Simulation summary

## ordered Zr0.25Ti0.75SSe, nanosheet
GFN1-xTB (tight binding) results
remark: doubtful: the cell and its end members may not have kept one structure
mixing enthalpy ΔH_mix with respect to TiSSe and ZrSSe in the same 2D structure: -42.20 meV atom⁻¹